Computed values

With PBE+D3(BJ), we obtain for a two-dimensional crystal of InGaSe2 (space group R3m) (3 layers) (remark: doubtful) an electron affinity of 4.9 eV.

With DFT (PBE), we obtain for InGa2Al2As5(11-20) (space group R3m) (8.2 Å film) an electron affinity of 4.0 eV.

With r2SCAN meta-GGA, we obtain for Mg2ZnSi3N6(010) (space group Cm) (4.6 Å film) an electron affinity of 3.7 eV.

Calculations on In2AlN3(100) (space group Cmc21) (15.3 Å film) with DFT (PBEsol) yield an electron affinity of 4.4 eV.

Calculations on a sheet of gamma-GaSe (space group R3m) (4 layers) with r2SCAN+rVV10 (remark: doubtful) yield an electron affinity of 4.0 eV. Experiment gives GaSe (phase not stated) an electron affinity of 3.35 eV.

With rSCAN, we obtain for a (001) film of AlN (about 8 Å thick, with Ga for the outermost Al) an electron affinity of 3.1 eV.

With DFT (PBEsol), we obtain for the (11-20) surface of MgZrO3 (space group R3c) (8.0 Å film) an electron affinity of 2.7 eV.

With r2SCAN meta-GGA, we obtain for cubic Ag2O(111) (space group Pn-3m) (5.4 Å film) an electron affinity of 4.5 eV.

Calculations on the (11-20) surface of ScCdInO4 (space group R3m) (8.5 Å film) with r2SCAN meta-GGA yield an electron affinity of 3.6 eV.

Calculations on Mg3F2Br4(100) (space group I4/mmm) (11.8 Å film) with DFT (PBE) yield an electron affinity of 3.8 eV.

With HSE06@PBE, we obtain for a sheet of HfSSe (space group P3m1) (1 layer) an electron affinity of 4.6 eV.

With DFT (PBE), we obtain for corundum-type Ga2O3(0001) (6.7 Å film) an electron affinity of 4.2 eV. Measurements on Ga2O3 (C2/m) find an electron affinity of 4 eV.